First-principles data

1. clean TiN(100) surface, MoCl5 adsorbed on a full inhibitor layer of methanethiol (bound by MeSH → CH3S* + ½ H2; 6.2 per nm²), 1.78 nm² surface unit cell, gas-phase pressure of 10 Pa: transition-state theory on optB88-vdW//r2SCAN+rVV10 (remark: not checked against measurements; it binds more strongly between the inhibitors; its electronic state is in doubt; the adsorbed precursor is ionized, so this holds only at about one per cell; with estimated vibrations) log10 of the equilibrium fractional coverage by the intact molecule at 400 °C, ignoring reactions -3.4
2. non-crystalline SiO₂ with 4.1 surface OH groups per square nanometer, bis(ethylcyclopentadienyl)ruthenium adsorbed on a full inhibitor layer of 2,2,6,6-tetramethyl-3,5-heptanedione (enol) (bound by Hthd + OH* → C11H19O2* + H2O; 1.4 per nm²), less one molecule per cell,, 1.45 nm² surface unit cell, gas-phase pressure of 10 Pa: transition-state theory on rev-vdW-DF2//r2SCAN+rVV10 (remark: not checked against measurements; one patch of a glass that a learned potential made; the slab has a lower form; with estimated vibrations) log10 of the equilibrium fractional coverage by the intact molecule at 250 °C, ignoring reactions -6.3